[r2SCAN on HSE06 geometries] 2H-aluminum nitride, tantalum incorporated on the aluminum sublattice (Ta_Al), charge 0, spin 1, about C3v symmetry, nucleus: N with 4 Al at 1.92 to 1.97 Å and 1 Ta at 2.65 Å, 2.65 Å from the atom with the most spin: ¹⁴N NQCC = 0.99 MHz, N↑ − N↓ in the atom's Voronoi cell = 0.044 electrons
[r2SCAN on HSE06 geometries] wurtzite gallium nitride, lithium incorporated on the gallium sublattice next to manganese incorporated on the gallium sublattice (Li_Ga–Mn_Ga), charge +1, spin 1/2, about Cs symmetry, nucleus: N with 3 Ga at 1.94 Å, 5.13 Å from the atom with the most spin (remark: the ground state is unsure; may not be the lowest state of this charge; may be spin-contaminated): ¹⁴N NQCC = 3.77 MHz, N↑ − N↓ in the atom's Voronoi cell = -0.715 electrons